Computed values

## the gas-phase reaction [Y(NHtBu)3]2 → 2 Y(NHtBu)3
a collision-limit estimate on PBE0-D3(BJ) results
remark: not checked against measurements
common logarithm of an upper bound on the high-pressure-limit rate constant in s⁻¹ at 200 °C: -8.3
common logarithm of an upper bound on the high-pressure-limit rate constant in s⁻¹ at 300 °C: -3.4
common logarithm of an upper bound on the high-pressure-limit rate constant in s⁻¹ at 400 °C: 0.1

## aqueous cleavage of the Ge-H bond of GeH(GeH3)2-H (a cluster model of germanium) by water (helped by HF), 1 M etchant, +3 explicit H2O, direct reaction, no adduct formed
PBE0-D3(BJ)/SMD//B3LYP-D4 results
remark: this method missed its lab check; the change with temperature is unreliable; ωB97M-V's barriers for Ge and SiGe are far above those from measured etch rates
log₁₀(k_TST/s⁻¹) per bond (80 °C, [etchant] = 1 M): -11.1

## gaseous Sn(NH2)2, name: diamidotin
ωB97M-V//ωB97X-D3(BJ) results
Sn 5p contribution to the orbital occupied by the extra electron at the optimized anion geometry: 88 %
N 2p contribution to the orbital occupied by the extra electron at the optimized anion geometry: 7 %
excess-electron orbital RMS radius (optimised anion): 2.3 Å

## Ge(HO2)2(OH)4²⁻ ion in water solution, octahedral, singlet, ligand bound by 2 O, protonated at O ×2; ligand, in any protonation state: peroxide
ωB97M-V/SMD//B3LYP-D4 with no outer waters results
HOMO energy: -8.790 eV
energy of the lowest unoccupied molecular orbital (which may be diffuse): 0.927 eV
ΔG_solv (implicit solvent): -879.5 kJ/mol
μ about the COM: 0.96 D

## hexagonal SiC (P63mc), slip by 1/3[-1100] on (0001), 4H stacking, glide-set slip, normal tension set by 3% strain and held constant, its mechanical work counted in the energy
LDA on r²SCAN geometries results
remark: not checked against measurements
unstable stacking-fault energy, relaxed only along the normal: 2893 mJ/m²
generalized stacking fault energy (GSFE) at the end of the slip path, relaxed only normal to the fault plane: 17.1 mJ/m²

## a-InGaZnO4 at a low density of 5.53 g/cm³, O atom (bonded to 1 In and 3 Zn; 2.94 Å from the defect) at an O vacancy holding two H (charge 0; as two H on metals; the missing O was bonded to 1 In, 1 Ga and 1 Zn; nearest metals Zn at 2.6 Å, In at 2.6 Å, Ga at 2.7 Å, Zn at 2.9 Å and Zn at 3.2 Å)
r²SCAN results
remark: such values missed their lab check; a learned potential made the glass; the sign means little, as η is near 1
C_Q (e²qQ/h) of ¹⁷O: 2.90 MHz
η (EFG): 0.93

## wurtzite GaN (P63mc), substitutional Mn impurity at the Ga site, μ_tot(q = +1) = 3 μB, μ_tot(q = 0) = 4 μB
r²SCAN results
remark: such values missed their lab check
PL FWHM (0 K, electron capture, initial charge +1): 0.45 eV

## polar o-phase (Pca21) HfO2 (111) layer between two grounded N-terminated VN (111) contacts, 6 cation planes thick, rock-salt VN strained to fit the film, abrupt single-domain model, polarization counted from cubic fluorite, at the interface that the polarization points away from
r²SCAN+rVV10 results
remark: not checked against measurements; the electrode is strained by up to 7.3%; an electrode reconstructed
height of the first electrode layer above the film's outermost cations: 3.55 Å
corrugation of the electrode plane nearest the film: 1.24 Å
net charge of the nearer electrode half by Bader partitioning, normalised to interface area: 1.14 e/nm²
average net Bader charge of the outermost O in the film: -1.28 e
maximum vertical offset Δz of the film's O from its outermost cations (positive toward the electrode): 1.21 Å

## AlH(CH3)F* dissociation to AlH(CH3)* + F* on the RhAl(110) surface exposing both Al and Rh
rev-vdW-DF2 results
remark: this method missed its lab check; the saddle has no imaginary mode on a rigid slab
activation energy from the adsorbed reactant: 0.98 eV
TS energy vs. gas-phase reactant: -1.74 eV

## clean (111) surface of iridium, O atom (bonded to N, and to Ir of the surface) of intact adsorbed N2O, adsorbate coverage of 0.98 per nm²
RPBE ΔSCF on r²SCAN+rVV10 geometries results
remark: not checked against measurements; at best metastable, as a reacted form is lower
ΔBE(O 1s) vs. O bonded to N in N2O(g) (adsorbate-free surface work function Φ added): -5.85 eV

## bare tungsten(110), bis(tert-butylimido)bis(dimethylamido)molybdenum adsorbed on a full inhibitor layer of acetic acid (bound by AcOH → C2H3O2* + ½ H2; 7.4 per nm²), surface cell area 1.48 nm², p = 10 Pa
transition-state theory on rev-vdW-DF2//r²SCAN+rVV10 results
remark: not checked against measurements; with estimated vibrations
log10(equilibrium coverage) of the molecularly adsorbed species at 250 °C, as a fraction of sites and with reactions neglected: -11.2

## adsorbed O2 on a fluorinated wz-ZnO (10-10) surface carrying 11.9 F atoms per nm², undissociated, 0.75 molecules/nm²
HSE06-D3//r²SCAN+rVV10 results
remark: not checked against measurements; the surface is metastable, as it has a lower form
adsorption energy, defined as E(adsorbate/surface) − E(surface) − E(free adsorbate): -0.12 eV

## Sc substituting for Al at the coincidence interface of Al3Sc(111) with Si-terminated 3C-SiC(111), 1.16 nm² per antisite atom, 4:13 surface unit cells, rotation angle 13.9°, misfit strains of 4.1% and 4.1% taken up by SiC
r²SCAN results
remark: not checked against measurements; an idealized interface, with no sites tried inside the SiC
ΔE_seg for the lowest-energy segregation site, bulk Al3Sc substitutional reference (negative = attractive): -1.88 eV

## 2H-WSe2, substitutional Ba impurity at the W site
HSE results
charge-state transition level (-/2-) referenced to the VBM: 1.04 eV
charge-state transition level (-/2-) under the CBM: 0.47 eV

## cubic Sr2Rh intermetallic (Fm-3m), at the r2SCAN equilibrium geometry
LAK + Boltzmann transport with a constant mean free path results
remark: the same calculation in r2SCAN missed its lab check; the lattice has imaginary phonons at 295 K in one or more functionals
normal Hall coefficient at 295 K (low field, negative for n-type conduction): -1.14 ×10⁻¹⁰ m³/C

## GaMe3 adsorbed on α-cristobalite SiO2(101) with 4.9 single silanols per nm², undissociated, 0.61 molecules/nm²
r²SCAN+rVV10 results
shortest interfacial Ga-O bond, adsorbate Ga to substrate O: 2.26 Å
maximum change in Ga–C bond length upon adsorption: 0.023 Å

## hydroxylated rutile SnO2(110), with 4.7 terminal OH and 4.7 bridging OH per nm², etch step *Sn + *OH + HCl(g) → *Sn-Cl + H2O(g) (HCl turning OH into H2O), periodic surface cell, 1.29 nm² in area
ωB97M-V//r²SCAN+rVV10 results
remark: not checked against measurements; sensitive to the slab's thickness
reaction energy from the separated reactants to the separated products: -0.42 eV
ΔE_rxn (separated reactants → separated products, most favourable site found): -0.42 eV

## interstitial H in amorphous Ga-Zn-O with an Ga/Zn atomic ratio of 1/2, N = 156 atoms, sample 3, EF − E_CBM = 0, with respect to ½H2
HISS results
remark: a learned potential made the glass; not checked against measurements
defect formation energy at the lowest-energy site, q = +1: -0.83 eV
formation energy E_f at the most favorable site for charge -1, with the -1 state restricted to the hydride: -0.21 eV

## a-HfO2/a-Al2O3 stack, Al atom (bonded to 5 O at 1.79 to 2.19 Å; 1.7 Å from the defect's centre; 2.0 Å into the amorphous Al2O3 from the interface) at an O vacancy (charge +2; 0.3 Å into the amorphous Al2O3 from the interface) in a stack
PBEsol ΔSCF on HSE06 geometries results
remark: atoms' shifts narrowly missed their lab check; one small model of the interface; includes a wider rearrangement of the stack; atoms move off their sites; the defect has rebonded away from its first site; the frozen core made Al's shifts 12% off in test molecules
change in the same atom's Al 2p binding energy on introducing the defect: 0.47 eV
ΔEB^initial(Al 2p) vs. the same atom without the defect: 0.46 eV
core-hole screening contribution to the Al 2p shift with respect to the same atom in the absence of the defect: 0.01 eV

## vacant sulfur site in free-standing monolayer WS2 (2H polytype) with both in-plane lattice constants expanded by 2%
rev-vdW-DF2 results
favored charge state with the Fermi energy at the gap centre: 0.00 e

## AlHF2 adsorbed on Al/Ni-terminated NiAl(110)
rev-vdW-DF2 results
nearest-neighbour Al_ads–Ni_surf distance: 2.41 Å
shortest Al_ads–Al_surf distance: 2.74 Å
nearest-neighbour F_ads–Al_surf distance: 1.93 Å
nearest-neighbour H_ads–Ni_surf distance: 1.55 Å
r_max(Al–F), adsorbate-internal bonds: 1.80 Å
intramolecular Al–H bond length of the adsorbed species: 1.88 Å

## amorphous In-Zn mixed oxide with a molar In-to-Zn ratio of 1:5, O atom (bonded to 1 In and 2 Zn at 1.92 to 2.12 Å), pristine, quenched model 1
r²SCAN with semicore states results
remark: such values missed their lab check; a learned potential made the glass
C_Q (e²qQ/h) of ¹⁷O: 3.49 MHz

## conversion of cyclo[C(CH2CH3)(SiH2)CHCHCHCH]* to cyclo[C(CH2CH3)(SiH)CHCHCHCH]* + H* over IrSi(011) (Si-terminated, axes chosen so that b < a < c)
harmonic transition-state theory on r²SCAN+rVV10//rev-vdW-DF2 results
remark: the same calculation in rev-vdW-DF2 missed its lab check on barriers; the saddle has no imaginary mode on a rigid slab
log10(kf/s⁻¹) at 200 °C: 10.1
log10(kf/s⁻¹) at 300 °C: 10.6
log10(kf/s⁻¹) at 400 °C: 10.9
lg(k_rev/s⁻¹) at 300 °C, site-normalised, unit coverages: 9.0

## biaxially strained (−3.0%) clean Si(001)-(2×1), reaction SiH3CH3(g) → SiH2CH3* + H* (dissociative adsorption) at the two atoms of one dimer (bare Si and bare Si), slab model with a 2.22 nm² lateral cell
r²SCAN+rVV10 results
remark: this method missed its lab check on barriers
activation barrier from the adsorbed state: 0.32 eV
apparent barrier referenced to separated reactants: -0.26 eV
reverse activation energy: 2.04 eV